First-principles data

Calculations on a film with its surfaces parallel to the (010) planes of PdNiSn (thickness t ≈ 9 Å (ordered-cell indices), Cu substitution at the outermost Pd sites) with DFT-HSE06 yield an E_vac − EF of 4.37 eV.